formula & system & method & remark & Bader effective charge of platinum in the ground state [e] & Bader charge on core-ionised Pt, counting the hole's positive charge [e] & ΔN$_{Bader}$ of the adsorbate (core-hole state minus ground state, overestimates charge transfer) \\
\hline
bare amorphous InGaZnO$_4$ substrate & Pt atom (bonded to 8 C) of intact adsorbed Pt(MeCp)Me3, θ = 0.86 nm⁻² & r²SCAN on r²SCAN+rVV10 geometries & one small patch, and a learned potential made the glass & 0.48 & 0.46 & 0.15 \\
Ru(0001) slab with an ordered (2×2) overlayer of O adatoms in threefold hcp positions (¼ monolayer) & Pt atom (in C8H13Pt; bonded to 7 C, and to 2 Ru of the surface) of the adsorbed product of the step Pt(MeCp)Me3 → Pt(MeCp)Me2* + Me*, θ = 0.99 nm⁻² & r²SCAN on r²SCAN+rVV10 geometries & the product may have lower forms & 0.24 & 0.26 & 0.84 \\